First-principles data

With r2SCAN ΔSCF on r2SCAN+rVV10 geometries, we obtain for a C atom (bonded to H, 2 C and Ru; one of 4 alike) of intact adsorbed tricarbonyl(1,3-cyclohexadiene)ruthenium on clean (110) surface of molybdenum (adsorption density 0.89 nm⁻²) (remark: not checked against measurements) an initial-state part of the C 1s shift (relative to C bonded to H, 2 C and Ru in gaseous Ru(chd)(CO)3, 1.43, 1.51 and 2.22 Å from its heavy neighbours, after adding the adsorbate-free surface's work function) of 0.63 eV.
With r2SCAN ΔSCF, we obtain for the C–C complex (C_Al–C_Al) in alpha-Al₂O₃ [R3̄c, #167] (charge +2, atom: C with 3 O at 1.27 to 1.32 Å, part of the defect) (remark: such values missed their lab check) a C 1s initial-state CLS vs. C_Al (q = +1) of -0.06 eV.
With r2SCAN ΔSCF on r2SCAN+rVV10 geometries, we obtain for a C atom (in C6H14NSi; bonded to H, N and 2 C; one of 2 alike) of reacted SiH3(NiPr2) (split into C6H14NSi (on O and Ru) and 3 × H (on Ru)) on Ru(0001)-(2×2) with 0.25 ML of O in hcp sites (adsorption density 0.99 nm⁻²) (remark: not checked against measurements; other products may be lower) an initial-state part of the C 1s shift (relative to C bonded to H, N and 2 C in gaseous SiH3(NiPr2), after adding the adsorbate-free surface's work function) of 0.89 eV.